Simulation summary

ordered BaSi₀.₇₅Ge₀.₂₅O₃ (space group P1) by vdW-DF-cx (remark: doubtful: it includes the strain energy of another functional's geometry) => BaGeO₃–BaSiO₃ mixing energy (P212121 endmembers as reference) 2.217 meV/atom